Simulation summary

splitting of surface-bound SiH2I2 into surface-bound SiHI2 and H on the Co/Si-terminated (100) face of CoSi already carrying 3.4 CH2CHCH2 adsorbates per square nanometer, 1.17 nm² cell; rev-vdW-DF2 (remark: this method missed its lab check on clean surfaces' barriers; the layer rearranges into a higher form than its reference, and a lower one may exist; it may split as it lands); forward barrier Ea,fwd, referenced to the adsorbed reactant: 0.01 eV
short-circuited RuO2(100)/Hf0.5Zr0.5O2(001)/RuO2(100) capacitor with a polar Pca2_1 film and O-terminated electrodes, 8 cation planes thick, ordered alloy, rutile RuO2 strained to fit the film, abrupt single-domain model, polarization counted from cubic fluorite, with 1/2 O removed and 1/2 F added for each outermost cation at its top interface, polarized toward the top interface; PBEsol on r2SCAN+rVV10 geometries (remark: not checked against measurements; an electrode reconstructed; an energy is sensitive to spin; the reference film became distorted at an interface; includes any change in the interface's reconstruction); energy change from the stoichiometric interface (relative to O2 and F2 at 0 K, uncorrected): -1.06 eV per O replaced